First-principles data

Task: estimate the HSE06 hybrid DFT result for fluorine interstitial defect in amorphous In-Ga-Zn oxide of metal composition In:Ga:Zn = 4:1:1 (fluoride site at q = -1, bond lengths F–Zn 2.05 Å and F–In 2.19 Å, EF at the CBM, referenced to ½F₂) (remark: a learned potential made the glass; not checked against measurements; one site in one model).
Answer: formation energy at charge -1 -2.74 eV

Q: What does r2SCAN meta-GGA give for an O monovacancy close to the am-Al₂O₃/beta-Ga₂O₃(2̄01) heterointerface (1.0 Å into the amorphous Al2O3 from interface 2, at a site bonded to 3 Al, Fermi level at the VBM of β-Ga2O3, against O2 molecules) (remark: one site in one model; not checked against measurements)?
A: The formation energy of the defect with charge q = +1 is 3.56 eV and the formation energy of the defect with charge q = 0 is 6.79 eV.

Q: What does PBEsol (partly with r2SCAN force constants) + T-matrix and Boltzmann transport give for Ti on Hf's site in monoclinic HfO2 (P21/c) (neutral, 1e20 defects/cm³, averaged over directions) (remark: the same calculation in r2SCAN missed its lab check; the host's anharmonic force constants fit less well than usual)?
A: The decrease in the lattice contribution to the thermal conductivity at room temperature is 6.7 % and the excess thermal resistivity at room temperature is 5.5 m K/kW.

Q: What does HSE06 on r2SCAN geometries (VASP) give for Sc on Ga's site at the intrinsic stacking fault on (111) in cubic gallium phosphide (GaP) (F4̄3m) (charge state 0, relative to its bulk site) (remark: not checked against measurements)?
A: The E_seg (hexagonal stacking, 0.4 Å from the fault midplane toward the cation face) is -0.105 eV and the site energy at 2.8 Å from the fault center toward the anion face (hexagonal stacking) is -0.049 eV.